{"compound": "In6As5P", "space_group": "P31m, no. 157", "method": "DFT (r2SCAN)", "formation enthalpy [eV per atom]": -0.4}
{"compound": "Y3NiPtAg3", "space_group": "P-62c", "method": "DFT (PBEsol)", "formation enthalpy [eV per atom]": -0.5}
{"compound": "HfTlSe2Cl", "space_group": "P2_1/m, no. 11", "method": "DFT (PBEsol)", "formation enthalpy [eV per atom]": -1.2}
{"compound": "CaPb2SnTe4", "space_group": "P2/m", "method": "mBEEF", "formation enthalpy [eV per atom]": -0.7}
{"compound": "MnRh6In5", "space_group": "Cmmm", "method": "DFT (r2SCAN)", "formation enthalpy [eV per atom]": -0.5}
{"compound": "AgNiSe3", "space_group": "C2/m, no. 12", "method": "MACE-MPA-0 (machine-learned potential)", "formation enthalpy [eV per atom]": -0.2}
{"compound": "LuCl2Br", "space_group": "C2/m, no. 12", "method": "r²SCAN+D3(BJ)", "formation enthalpy [eV per atom]": -2.5}
{"compound": "WNi2", "space_group": "Immm", "method": "DFT (PBEsol)", "formation enthalpy [eV per atom]": -0.1}
{"compound": "SrAs2S4", "space_group": "P1", "method": "MACE-MPA-0 (machine-learned potential)", "formation enthalpy [eV per atom]": -0.7}
{"compound": "Cr5V3", "space_group": "P4/mmm, no. 123", "method": "DFT (PBEsol)", "formation enthalpy [eV per atom]": -0.1}
{"compound": "chalcopyrite copper iron disulfide", "method": "N12", "remark": "not the ground state; doubtful", "formation enthalpy [eV per atom]": -0.2, "measured": "formation enthalpy -0.4933 eV/atom (tetragonal, 298 K)"}
{"compound": "AsO2 (arsenic dioxide)", "space_group": "Pnma, no. 62", "system": "2D slab, 1 monolayer", "method": "SevenNet-0+D3(BJ) (machine-learned potential)", "formation enthalpy [eV per atom]": -1.0}